1. LaSH (P-6m2), at 9 GPa: DFT (PBEsol) calculated minimum vertical band gap 2.077 eV
2. YNiAu4 (F-43m, no. 216), on the lattice of YPdAu4: hybrid DFT (HSE06) calculated bandgap energy 0.00 eV
3. MgTaRh2 (Fm-3m, no. 225): LAK mean atomic volume 15.8 Å3/atom
4. Ba2CdBi2 (Cmc2_1, no. 36): PET-OMat-S (machine-learned potential) minimum optical phonon frequency ω_min at the Γ point (imaginary modes negative) 36.25 cm-1
5. Sc4Pd5In (P4/mmm): DFT (PBEsol) enthalpy of formation -0.84 eV/atom
6. Na2LiSbSe4 (I-4, no. 82): hybrid DFT (HSE06) mean atomic volume 28.0 Å3/atom
7. beta-lead monoxide (Pbcm, no. 57), at 1 GPa: r2SCAN+D3(BJ) (remark: doubtful) reciprocal of the direction-averaged inverse hole effective mass 2.117 mₑ
8. 2H-MoSSe (P63mc): rev-vdW-DF2 bulk elastic modulus 52 GPa
9. Y2TiCu6 (P6/mmm, no. 191): mBEEF mean density of states in a window of roughly ±0.2 eV centred on E_F 0.754 states/eV per atom
10. In4B2N3As3 (P3m1): DFT (PBEsol) enthalpy of formation 0.33 eV/atom
11. HfVO4 (C2/m, no. 12), +0.8% biaxial strain in the (001) plane: hybrid DFT (HSE06) cell length a 12.75 angstrom, unit-cell parameter b 3.884 angstrom, c-axis length 6.592 angstrom, density ρ 6.248 g/cc, mean nearest-neighbor separation 1.884 angstrom, shortest V–neighbor distance in the first coordination shell 1.662 angstrom
12. Al6GaP4As3 (R3m), +0.8% biaxial strain in the (0001) plane: WC calculated bandgap energy 1.05 eV
13. NbTi2Si3C6 (P3m1, no. 156): PET-OMat-S (machine-learned potential) enthalpy of formation -0.01 eV/atom
14. ZrW3Si2 (Fmm2, no. 42): MACE-MPA-0 (machine-learned potential) enthalpy of formation -0.32 eV/atom
15. BaCu3O4 (Cmmm, no. 65), +1.5% uniaxial strain along [001]: r2SCAN-L (remark: doubtful) maximum site-projected spin moment 0.475 μ_B
16. Sc2ZnSb4 (P-4m2, no. 115): DFT (PBEsol) mean density of states in a window of roughly ±0.2 eV centred on E_F 0.337 states/eV per atom